DFT results

compound & symmetry & functional & crystal elongation from the Wulff construction & flatness of the Wulff construction & fraction of the Wulff shape covered by the predominant {hkl} family [%] & Wulff-averaged surface energy [J/m^2] & nanoparticle formation energy (size 5 nm) [eV/atom] & ECS sphericity \\
\hline
CoIr$_{7}$ & Fm$\bar{3}$m, cubic & r2SCAN & 1 & 1 & 67 & 2.63 & 0.298 & 0.93 \\